DFT results

## one Ta atom on a free-standing GaS monolayer missing one S atom from its upper face
HSE06+rVV10 on r2SCAN+rVV10 geometries results
remark: not checked against measurements; the top is a crossing of two electronic states; a trap on the path costs more to leave; from below, a trap on the path costs more to leave; assumes that the spin changes freely
energy barrier for penetration through the sheet from above, measured from the landing site: 2.55 eV
penetration barrier from below, relative to the landing site: 0.00 eV

## clean Si(001)-2×1, with its top layer of Ge, reaction Bi (second layer) + Ge (top layer) → Bi (top layer) + Ge (second layer) (direct exchange between the top two layers; the two bonded atoms swap places directly, with no adatom or vacancy to help), 2.36 nm² cell
transition-state theory on RPBE//r2SCAN+rVV10 results
remark: not checked against measurements
log10 of the rate coefficient for crossing the barrier, in s⁻¹, at 400 °C: 8.8
log10 of the rate coefficient for crossing the barrier, in s⁻¹, at 600 °C: 9.8
log10 of the rate coefficient for crossing the barrier, in s⁻¹, at 800 °C: 10.4
log10 of the rate coefficient for crossing the barrier, in s⁻¹, at 1000 °C: 10.8

## amorphous indium gallium zinc oxide with an atomic ratio of In:Ga:Zn = 5:1:6, O atom (of a hydroxyl; neighbours Zn at 2.10 Å (which has 4 O), In at 2.28 Å (5 O), In at 2.36 Å (6 O); H at 0.998 Å; 1.0 Å from the defect) at interstitial H (charge +1; as a hydroxyl; nearest metals Zn at 2.5 Å, In at 2.6 Å, In at 2.7 Å, In at 3.1 Å and Ga at 3.2 Å)
r²SCAN results
remark: not checked against measurements; a learned potential made the glass; without the cell's charged background, about 0.2 eV higher per unit of positive charge; with the core hole its sign may differ
O 1s XPS binding energy shift (initial-state approximation) referenced to the mean of all O sites in the defect-free film: 0.69 eV
initial-state O 1s core-level binding energy shift relative to the same atom in the defect-free structure: 1.06 eV

## CHC(O)CHCO/Ru(10$\bar{1}$1)
r2SCAN+rVV10//rev-vdW-DF2 results
remark: the same calculation in rev-vdW-DF2 missed its lab check
formation energy E$_{f}$ with respect to gaseous CH$_{4}$, H$_{2}$O and H$_{2}$: 4.09 eV